Formula, Symmetry, System, Method, Remark, Result, observed
YScAl2O6, Imm2, -, DFT (r2SCAN), -, volume 10 Å³ per atom, -
As2BaSrZn, "P3m1, trigonal", "(11-20)-oriented surface, 6.6-Å-thick slab", DFT (PBEsol), -, electron affinity 2.9 eV, -
V2O5 (divanadium pentoxide), -, "(010) surface slab, approximately 12 Å thick", DFT (PBEsol), -, lattice constant a 3.540 Å; lattice constant b 4.336 Å; mean distance to the nearest neighbour 1.692 Å; height between the outermost atoms 10.12 Å, -
monoclinic GaInO3, "C2/m, monoclinic", -, DFT-LDA, doubtful: it includes the strain energy of another functional's geometry, formation energy -2.0 eV per atom, -
CuRh, "P-6m2, hexagonal", "(11-20)-oriented surface, 6.7-Å-thick slab", SevenNet-0 (machine-learned potential), -, surface energy 1.8 J/m², -
Co2Ru, "P-3m1, trigonal", "(0001)-oriented surface, 12.2-Å-thick slab", DFT-LDA, not the ground state, density of states at the Fermi level 1.729 states/eV per atom; spin polarisation near the Fermi level -32.21 %; largest spin moment on one atom 1.331 μB, -
GeO8Si2Sn, "P1, triclinic", -, DFT (PBEsol), -, elastic Debye temperature 322.6 K, -
NaCl-type baria, -, "(110)-oriented surface, 5.9-Å-thick slab", HSE06@PBE, -, theoretical smallest direct gap 2.297 eV, "bulk BaO (NaCl type, Fm-3m): smallest direct gap = 3.98 eV (single crystal, 2 K, direct gap at X point)"